{"formula": "Th5AsS4", "sg": "Immm", "xc": "r2SCAN", "absorption of a small sphere in water (400 to 700 nm) [μm²/μm³]": 41, "absorption of a small sphere in water (700 to 1350 nm) [μm²/μm³]": 3.6}
{"formula": "Y3TiPt12", "sg": "P4/mmm", "xc": "r2SCAN", "absorption of a small sphere in water (400 to 700 nm) [μm²/μm³]": 8.1, "absorption of a small sphere in water (700 to 1350 nm) [μm²/μm³]": 3.3}
{"formula": "Al4ZrCa", "sg": "F-43m", "xc": "r2SCAN", "absorption of a small sphere in water (400 to 700 nm) [μm²/μm³]": 9.8, "absorption of a small sphere in water (700 to 1350 nm) [μm²/μm³]": 4.5}
{"formula": "PdHg", "sg": "P213", "xc": "r2SCAN", "absorption of a small sphere in water (400 to 700 nm) [μm²/μm³]": 25, "absorption of a small sphere in water (700 to 1350 nm) [μm²/μm³]": 5.0}
{"formula": "NiScB2", "sg": "Pnma", "xc": "r2SCAN", "absorption of a small sphere in water (400 to 700 nm) [μm²/μm³]": 22, "absorption of a small sphere in water (700 to 1350 nm) [μm²/μm³]": 4.2}
{"formula": "NiMoWP3", "sg": "C2/m", "xc": "r2SCAN", "absorption of a small sphere in water (400 to 700 nm) [μm²/μm³]": 13, "absorption of a small sphere in water (700 to 1350 nm) [μm²/μm³]": 4.8}
{"formula": "Al3CoMg3Ge2", "sg": "P-62m", "xc": "r2SCAN", "absorption of a small sphere in water (400 to 700 nm) [μm²/μm³]": 7.6, "absorption of a small sphere in water (700 to 1350 nm) [μm²/μm³]": 2.9}
{"formula": "Pt9Pd2Nb", "sg": "P4/mmm", "xc": "r2SCAN", "absorption of a small sphere in water (400 to 700 nm) [μm²/μm³]": 12, "absorption of a small sphere in water (700 to 1350 nm) [μm²/μm³]": 2.5}
{"formula": "Pt5Cu3", "sg": "Cmmm", "xc": "r2SCAN", "absorption of a small sphere in water (400 to 700 nm) [μm²/μm³]": 15, "absorption of a small sphere in water (700 to 1350 nm) [μm²/μm³]": 2.8}
{"formula": "BaRh2Ga2", "sg": "I4/mmm", "xc": "r2SCAN", "absorption of a small sphere in water (400 to 700 nm) [μm²/μm³]": 21, "absorption of a small sphere in water (700 to 1350 nm) [μm²/μm³]": 5.8}
{"formula": "Ga3RuMg2", "sg": "P6_3/mmc", "xc": "r2SCAN", "absorption of a small sphere in water (400 to 700 nm) [μm²/μm³]": 13, "absorption of a small sphere in water (700 to 1350 nm) [μm²/μm³]": 4.8}
{"formula": "Ni3Pd", "sg": "I4/mmm", "xc": "r2SCAN", "absorption of a small sphere in water (400 to 700 nm) [μm²/μm³]": 14, "absorption of a small sphere in water (700 to 1350 nm) [μm²/μm³]": 3.2}
{"formula": "Pd5As", "sg": "C2/m", "xc": "r2SCAN", "absorption of a small sphere in water (400 to 700 nm) [μm²/μm³]": 18, "absorption of a small sphere in water (700 to 1350 nm) [μm²/μm³]": 4.0}
{"formula": "PbCdYb", "sg": "P-62m", "xc": "r2SCAN", "absorption of a small sphere in water (400 to 700 nm) [μm²/μm³]": 11, "absorption of a small sphere in water (700 to 1350 nm) [μm²/μm³]": 2.9}
{"formula": "AgCu3Pd4", "sg": "P4/mmm", "xc": "r2SCAN", "absorption of a small sphere in water (400 to 700 nm) [μm²/μm³]": 20, "absorption of a small sphere in water (700 to 1350 nm) [μm²/μm³]": 5.3}
{"formula": "MgTi2Ta", "sg": "P4/mmm", "xc": "r2SCAN", "absorption of a small sphere in water (400 to 700 nm) [μm²/μm³]": 16, "absorption of a small sphere in water (700 to 1350 nm) [μm²/μm³]": 5.0}